* Mg₂CdSbCl₃ in P4/mmm, tetragonal: PET-OMAD-S (machine-learned potential) min. optical phonon freq. at Γ (imag. as negative) -120.0 cm-1